DFT results

[r²SCAN+rVV10] a single Fe adatom on Pt(111): distance to the nearest Pt atom (at the easiest hop's saddle) = 2.33 Å, height above the clean surface's outermost atom (at the easiest hop's saddle) = 1.72 Å, Bader charge (at the easiest hop's saddle) = 0.82 e, magnitude of its Hirshfeld spin moment (at the easiest hop's saddle) = 3.68 μB